Calculated properties

Crystal	Symmetry	Case	Functional	Remark	Result
monoclinic Ga2TeSe2	No. 9	-	r2SCAN+rVV10	-	total magnetic moment per atom 0.00 μB per atom
tetragonal Zn5O4	No. 115	-	r²SCAN	-	volume 12.1 Å³/atom
triclinic Ca2FeNbO6	No. 1	-	HSE06	-	theoretical E_gap 2.55 eV
cubic Mg3NiO4	No. 221	-	r²SCAN	-	ΔEf -2.54 eV/atom
cubic Na3Co4Sn13(110)	No. 223	no spin	r²SCAN	-	workfunction 3.18 eV
triclinic CuMoTe2S6	No. 1	-	r2SCAN+rVV10	-	ΔEf -0.31 eV/atom
rhombohedral Rb3Ba7Ni5Ir5O30	No. 160	-	r²SCAN	the magnetic order is undecided	largest atomic magnetic moment 1.77 μB; magnetization 0.14 T; magnitude of the spin polarisation of the Fermi-level density of states 43 %; lowest energy among non-FM spin configurations, referenced to FM -5 meV per magnetic atom
orthorhombic SbAs (antimony arsenide)	No. 53	-	r2SCAN+rVV10	-	K0 25 GPa
tetragonal Co8Pd	No. 139	-	r²SCAN	-	ΔEf 0.04 eV/atom
tetragonal CaCoSiH	No. 129	double counting: fixed, bands: pbesol, kelvin: 600	PBEsol+DMFT at 600 K with a fixed double counting	-	proportion of states on the magnetic ions at the poorer edge of the DMFT band gap, defined as 0 if the gap is absent or set by a broad band 0.00 %
triclinic CrZn3P4	No. 2	-	r2SCAN+rVV10	-	largest atomic magnetic moment 3.16 μB; magnetization 0.00 T; magnitude of the spin polarisation of the Fermi-level density of states 0.00 %; lowest energy among non-FM spin configurations, referenced to FM -63.6 meV per magnetic atom
triclinic Ga2O2(SeO3)	No. 2	-	r2SCAN+rVV10	-	theoretical lowest direct bandgap 4.07 eV
monoclinic Y2MgRuO6	No. 11	-	r²SCAN	the magnetic order is undecided	largest atomic magnetic moment 1.17 μB; magnetization 0.00 T; lowest energy among non-FM spin configurations, referenced to FM -0.5 meV per magnetic atom
monoclinic Bi2B9S9	No. 10	-	HSE06	-	theoretical E_gap 0.17 eV
orthorhombic HfSn3	No. 51	-	r²SCAN	-	total magnetic moment per atom 0.00 μB per atom
G-phase Ti6Co16Si7(100)	-	-	r²SCAN	-	E_surf 2.48 J/m²
monoclinic Zr2S5	No. 11	-	r2SCAN+rVV10	-	volume 20.6 Å³/atom
Fe2Nb4O13	Cmmm	-	r²SCAN	-	volume 13.1 Å³/atom
rhombohedral ZnInSbTe	No. 160	-	r2SCAN+rVV10	-	shear modulus of elasticity 22 GPa; Young's modulus 58 GPa
monoclinic ZnGaSnSb3	No. 8	-	r2SCAN+rVV10	-	ΔEf -0.12 eV/atom
Na2NiAlO4	Imma	-	r²SCAN	-	ΔEf -2.04 eV/atom
rhombohedral MgCrP	No. 166	-	r²SCAN	-	volume 17.9 Å³/atom
rhombohedral ScPd2Al4	No. 166	-	PBEsol	-	volume 16.3 Å³/atom
monoclinic Ge3O5	No. 14	-	r²SCAN	-	ΔEf -1.68 eV/atom